Calculated properties

Within SCAN+rVV10, the (101) Br4 Cl2 Rb2 Te1 surface (I4/m) (d_slab = 6.1 Å) is found to have an ionization energy of 6.4 eV.
Within r²SCAN, the (11-20) Ge2 Sr1 surface (R-3m) (d_slab = 8.2 Å) is found to have a mean distance to the nearest neighbour of 2.672 Å, a distance between the film's outermost nuclei of 6.639 Å and a shortest distance between two atoms of 2.415 Å.
Within MEAM (force field), Fe3 Mn1 (I4/mmm) is found to have a shear modulus (Hill average) of 44.06 GPa, a Young's modulus (Hill average) of 120.8 GPa, an elastic constant C11 of 185.5 GPa, an elastic constant C12 of 149.8 GPa, an elastic constant C13 of 136.9 GPa and an elastic constant C33 of 180.6 GPa.
Cr2 La1 P2 (I4/mmm) was studied in PBEsol, where its lowest optical phonon at the zone centre (negative if imaginary) equals 128.4 cm⁻¹.
Ta5Rh (P4/mmm) was studied in PBEsol, where its density of states within about 0.2 eV of the Fermi level equals 0.793 states/eV per atom, its shear modulus (Hill average) equals 66.49 GPa, its Young's modulus (Hill average) equals 181.6 GPa, its elastic constant C11 equals 290.6 GPa, its elastic constant C12 equals 214.2 GPa and its elastic constant C13 equals 178.0 GPa.
Within LDA, Ir5 Rh4 (Immm) is found to have a density of states within about 0.2 eV of the Fermi level of 1.062 states/eV per atom.
The neutral point defect Va_{Lu} in Cl1 H2 Lu1 O2 (P21/m) (relative to the pure elements, supercell of 24 atoms) was studied in r²SCAN+D3(BJ)-ATM (remark: doubtful: it includes the strain energy of another functional's geometry), where its defect formation energy equals 14.6 eV.
The neutral point defect Co_{Pd} in Co2 Pd1 Sc3 (P4/mmm) (relative to the pure elements, supercell of 24 atoms) was studied in PET-OMat-S (machine-learned potential), where its defect formation energy equals 1.3 eV.
Within PBEsol, Cr5 Mn1 Ta6 (Immm) (remark: without LO-TO splitting) is found to have a top optical phonon of 292 cm-1.
Within PBEsol, Al1 In2 O6 V1 (R3) is found to have a density of states within about 0.4 eV of the Fermi level of 0.371 states/eV per atom, a spin polarisation near the Fermi level of 97.03 % and a largest spin moment on one atom of 1.562 μB.
Ge1 Ru5 Ti4 (P4/mmm) was studied in r²SCAN, where its volume equals 14 Å³/atom.
CdO (I4/m) was studied in MACE-MPA-0 (machine-learned potential), where its energy of formation equals -1.1 eV/atom. When CdO (monteponite, Fm-3m) is measured, the formation enthalpy is -61.7 kcal/mol (298 K).